Simulation summary

DFT-r2SCAN predicts that Ru substituting for Fe in Zr3Fe [Cmcm] (1 in 6) has a density of states within about 0.4 eV of the Fermi level of 1.175 states/eV per atom.
optPBE-vdW predicts that the In_{Mg} defect (13-fold site) in Mg6PtGa2 [P31m] (on 1 of 36 sublattice sites) has a density of states within about 0.4 eV of the Fermi level of 0.357 states/eV per atom.